Calculated properties

[DD-r²SCANH with spin-orbit coupling] cubic RbMgF₃: computed VBM–CBM gap = 13.31 eV
[r²SCAN+U] Bi2NiCoO6 [I4mm]: maximum local magnetic moment = 2.72 Bohr magnetons, μ_0M_s = 0.00 T, Fermi-level spin polarization magnitude = 0.0 %, E(lowest non-FM order) − E(FM) = -36 meV per magnetic atom
[r²SCAN] VZn₃(100) surface [No. 221]: surface formation energy = 1.99 J/m^2
[r²SCAN] Ra₂MgSi₂O₇ [No. 113]: cell volume per atom = 16.0 Å³ per atom